Calculated properties

[r²SCAN+rVV10] β-Si3N4(0001) with a mixed termination of 6.0 NH2 nm⁻² and 6.0 NH nm⁻², etch step (*N)2(*NH)TiF + HF(g) → (*N)2TiF2···*NH2 (HF adding across the Ti-N back bond (to *NH); Ti in place of the reacting Si atom), lateral cell size: 1.50 nm²: length of the new titanium–fluorine bond in the reaction product = 1.89 Å, length of the new nitrogen–hydrogen bond in the reaction product = 1.03 Å
[r²SCAN+rVV10//rev-vdW-DF2] C2H6/Mo(110) (remark: the same calculation in rev-vdW-DF2 missed its lab check): chemisorption or physisorption energy (negative if bound) = -0.32 eV, formation energy relative to CH4(g) and H2(g) = 0.48 eV
[LDA + Kubo-Greenwood on PBEsol geometries] Ru (ruthenium) (space group P63/mmc), random substitution of ruthenium by silicon, defect-to-lattice-site ratio 6.2:100, frozen ions, orientationally averaged (remark: not checked against measurements): residual resistivity ρ0 = 47.5 μΩ-cm, residual resistivity per unit defect concentration = 7.6 μΩ cm per % of sites
[r²SCAN on HSE06 geometries] Si (silicon), (B(Si) + Cr(i)) complex, charge 0, spin 5/2, about C3v symmetry, nucleus: Cr with 1 B at 2.25 Å and 9 Si at 2.47 to 2.79 Å, part of the defect and with the most spin (remark: not checked against measurements): nuclear quadrupole coupling e²qQ/h of ⁵³Cr = 6.40 MHz
[r²SCAN] amorphous InGaZnO4 (cooled at 3 K/ps), In atom (neighbours O at 2.12, 2.12, 2.13, 2.19, 2.49 and 2.52 Å; nearest metal Zn at 3.00 Å; 4.62 Å from the defect) at an O vacancy (charge +1; the missing O was bonded to 2 In and 1 Ga; nearest metals In at 2.0 Å, Ga at 2.0 Å, In at 2.1 Å, Ga at 3.3 Å and Zn at 3.5 Å) (remark: a learned potential made the glass; it may ionize in a larger cell; this form is never the stable one in HSE06): s-projected atomic spin population (PAW sphere) = 0.003 electrons, p-electron spin moment of the atom within its PAW sphere = 0.001 electrons, d-orbital spin population in the atom's PAW sphere = 0.001 electrons
[r²SCAN] monoclinic HfO2 (space group P21/c), interstitial Ta, net spin 0 μB at charge +5 and 1 μB at charge +4 (remark: the same atoms are lower as another defect; an unsure charge correction; such barriers missed their lab check, and real ones can be far lower): activation barrier for capture of an electron at charge +5, Marcus model = 1.37 eV
[rev-vdW-DF2] substitutional Ru at the Si site 3.0 Å below the Co/Si-terminated CoSi(100) surface (remark: this method missed its lab check on pure metals): E_segr from a like site at 4.4 Å depth to this site (negative if exothermic) = -0.08 eV
[HSE06 on r²SCAN+rVV10 geometries] zinc blende ZnO with uncompensated vacancies on 2.08% of the O sites, supercell of Zn48O47, σij = 0 for all components (remark: not checked against measurements): relative energy with respect to the wurtzite phase = 21.7 meV per formula unit
[r²SCAN + a Boltzmann size-effect model] CsCl-type AlPd, J ∥ [10-1] on (111), single crystal, Fuchs-Sondheimer-type diffuse surfaces with p = 0 (remark: not checked against measurements; its bulk resistivity comes from a calculation that missed its lab check): electrical resistivity at T = 295 K for a square cross-section interconnect line with 5 nm width = 25.4 μΩ-cm, electrical resistivity at T = 295 K for a square cross-section interconnect line with 10 nm width = 16.4 μΩ-cm, electrical resistivity at T = 295 K for a square cross-section interconnect line with 20 nm width = 11.8 μΩ-cm
[ωB97M-V//r²SCAN+rVV10] benzene adsorbed on amorphous SiO2 with 4.1 F per nm², adsorbed as the whole molecule, 0.69 per square nanometre (remark: not checked against measurements; one small patch, and a learned potential made the glass; the surface is metastable, as it has a lower form): E_slab+ads − E_slab − E_ads,free = -0.58 eV
[HSE06 on r²SCAN geometries] SiC (space group P63mc), inclusion of four cubically stacked layers on (0001), both faces together: change in electron potential energy across the fault in the direction of the cation face = -0.510 eV
[r²SCAN] Σ7 (111) twist grain boundary in rock-salt TiN (remark: not checked against measurements): grain-boundary energy γGB = 1.746 J/m^2, excess volume per area, ΔV/A = 0.23 Å
[r²SCAN on HSE06 geometries] α-alumina (space group R-3c), As(Al), charge -1, spin 1/2, about C3 symmetry, nucleus: Al with 6 O at 1.85 to 1.99 Å, 4.63 Å from the atom with the most spin, mean of 3 alike: aluminum-27 nuclear quadrupole coupling eQV_zz/h = 2.41 MHz, atomic spin population (Voronoi partitioning) = 0.001 electrons
[r²SCAN] Si-rich a-SiN:H (13% H) containing one added Ru atom, q = +1, average of the lowest-energy sites of the cells (remark: this method missed its lab check; the glass is a bond-switching model): minimum interatomic distance to Ru = 1.66 Å
[LAK on r²SCAN geometries] amorphous In-Ga-Zn oxide (In:Ga:Zn = 3:2:1), In atom (neighbours O at 2.11, 2.14, 2.19, 2.20, 2.21 and 2.38 Å; nearest metal Zn at 2.97 Å; 5.03 Å from the defect) at an O vacancy (charge +1; the missing O was bonded to 2 In and 2 Ga; nearest metals In at 2.1 Å, Ga at 2.3 Å, In at 2.3 Å, Ga at 2.4 Å and In at 3.0 Å) (remark: a learned potential made the glass; it may ionize in a larger cell; this form is never the stable one in HSE06): s-projected atomic spin population (PAW sphere) = 0.006 electrons, p-electron spin moment of the atom within its PAW sphere = 0.000 electrons, d-orbital spin population in the atom's PAW sphere = 0.000 electrons
[binary-encounter-Bethe (BEB) theory on Hartree-Fock orbitals with an ωB97M-V threshold] gaseous MnO, name: manganese monoxide (remark: not checked against measurements; its ionization threshold is unsure; Hartree-Fock's electronic state may differ from DFT's): total electron-impact ionization cross section Q_ion(70 eV) = 4.57 Å², total electron-impact ionization cross section Q_ion(100 eV) = 4.60 Å², total electron-impact ionization cross section Q_ion(200 eV) = 3.99 Å², total electron-impact ionization cross section Q_ion(500 eV) = 2.59 Å², total electron-impact ionization cross section Q_ion(1000 eV) = 1.65 Å²
[DD-r²SCAN] zinc-blende Si0.5Ge0.5 (space group F-43m), S(Si), ordered alloy, total magnetic moment 0 μB for q = +2 and 1 μB for q = +1 (remark: such values missed their lab check): PL FWHM (0 K, electron capture, initial charge +2) = 0.07 eV, free-to-bound emission linewidth at 0 K (hole capture in charge state +1) = 0.07 eV
[LAK on r²SCAN geometries] amorphous In-Ga oxide (In:Ga = 1:1), In atom (neighbours O at 2.09, 2.11, 2.11, 2.19 and 2.34 Å; nearest metal In at 3.05 Å; 2.17 Å from the defect) at an O vacancy (charge +1; the missing O was bonded to 2 In and 1 Ga; nearest metals Ga at 2.0 Å, In at 2.1 Å, In at 2.2 Å, Ga at 3.7 Å and In at 3.7 Å) (remark: not checked against measurements; a learned potential made the glass; the isotropic part lacks core polarization; this form is never the stable one in HSE06): isotropic ¹¹⁵In HFCC = 430 MHz, ¹¹⁵In hyperfine coupling tensor principal component (smallest in magnitude) = 408 MHz, intermediate-magnitude principal value of the ¹¹⁵In hyperfine tensor = 408 MHz, ¹¹⁵In HFCC (largest-magnitude principal component) = 474 MHz
[r²SCAN+rVV10//rev-vdW-DF2] SiH3SiH2/RuSi(110) (CsCl-type, Ru/Si-terminated) (remark: the same calculation in rev-vdW-DF2 missed its lab check; a bond is so stretched that an adsorbate may be little more than its pieces; some starts fell apart, so it may be short-lived): formation energy relative to SiH4(g) and H2(g) = -2.55 eV
[HSE06 on r²SCAN geometries] excess Sr atom in non-crystalline InGaZnO4, Fermi level in the centre of the gap (remark: not checked against measurements; a learned potential made the glass): charge state with the lowest formation energy = 2 e
[TASK on r²SCAN+rVV10 geometries] zero-bias MIM junction of FE ZrO2(001) (Pca2_1) with Re(0001) on both sides, single-domain film of 8 cation planes, atomically sharp contacts to hcp rhenium strained to match it, polarization with respect to the cubic fluorite phase (remark: the same calculation in r2SCAN+rVV10 missed its lab check; the electrode is strained by up to 6.0%; includes any change in the interface's bonding): n-type Schottky barrier for P away from the electrode relative to P toward it = -0.68 eV
[scalar-relativistic ωB97M-V] isolated neutral Cs–Lu atom pair, lowest electronic state found, relative to the separated-atom limit (remark: not checked against measurements): interaction energy at a separation of 0.4 Å = 8376.8 eV, interaction energy at a separation of 0.45 Å = 5763.3 eV, interaction energy at a separation of 0.5 Å = 4099.2 eV, interaction energy at a separation of 0.6 Å = 2230.5 eV, interaction energy at a separation of 0.7 Å = 1270.1 eV, interaction energy at a separation of 0.8 Å = 752.6 eV
[r²SCAN] excess Al atom in non-crystalline Si4O5N2, Fermi level in the centre of the gap (remark: not checked against measurements; a learned potential made the glass): charge state with the lowest formation energy = 1 e
[DFT-LDA] monoclinic (P21/c) ZrO2 with N on 3.12% of the anion sites and F on 3.12% of the anion sites, supercell of Zr32O60N2F2, σij = 0 for all components (remark: not checked against measurements): mean electronic dielectric constant = 5.33
[r²SCAN with HSE06 band edges] Zn2SnO4 (space group P4122), interstitial Al (remark: a lower state may be missing; a further charge may be stable): lowest stable charge state = 2 e
[a collision-limit estimate on ωB97M(2)//PBE0-D3(BJ)] gas-phase reaction BCl2(SMe) → BCl2 + SMe (remark: not checked against measurements): log10 of an upper bound on the high-pressure rate constant in s⁻¹ at 200 °C = -29.4, log10 of an upper bound on the high-pressure rate constant in s⁻¹ at 300 °C = -21.0, log10 of an upper bound on the high-pressure rate constant in s⁻¹ at 400 °C = -15.2
[PBE0-D3(BJ)//ωB97X-D3(BJ)] reaction Ru(CO)3(PF3)(g) + e⁻ → Ru(CO)3⁻(g) + PF3(g) (remark: not checked against measurements): thermodynamic threshold (T = 0 K) = -0.06 eV
[harmonic transition-state theory on rev-vdW-DF2] reaction cyclo[C(CH3)CHC(CH3)OSiO]* → SiOC(CH3)(CHC(CH3)(O))* on Rh(111) (remark: this method missed its lab check on barriers): log10(k1/s⁻¹), forward step, T = 200 °C = 7.3, log10(k1/s⁻¹), forward step, T = 300 °C = 7.9, log10(k1/s⁻¹), forward step, T = 400 °C = 8.3, base-10 logarithm of the reverse reaction rate constant in s⁻¹ at 300 °C = 10.3
[optB88-vdW//rev-vdW-DF2] the reaction SiH3OC(CH3)(CHC(CH3)(O))* → acac* + SiH3* on Sc/Si-terminated ScSi(010) (axes c < a < b), acac: acetylacetonate (remark: not checked against measurements; the program warned about an electronic state; a lower, chelated state may have been missed): ΔE of reaction with adsorbates at infinite separation = -0.53 eV
[CCSD(T)//PBE0-D3(BJ)] gas-phase reaction Li(OiPr) → Li(OH) + propene (remark: not checked against measurements): ΔH‡_298K for a single step = 243.5 kJ/mol
[scalar-relativistic LDA] isolated neutral Si–Cl atom pair, lowest electronic state found, relative to the separated-atom limit (remark: not checked against measurements): interaction energy at a separation of 1.5 Å = 1.520 eV, interaction energy at a separation of 1.6 Å = -1.513 eV, interaction energy at a separation of 1.8 Å = -4.415 eV
[r²SCAN+rVV10//rev-vdW-DF2] Ta(HCl)NCl* on the N-terminated ε-TaN(10-11) surface (remark: the same calculation in rev-vdW-DF2 missed its lab check; some starts fell apart, so it may be short-lived): ΔEf [Ta(s), HCl(g), NH3(g), H2(g) reference] = -3.51 eV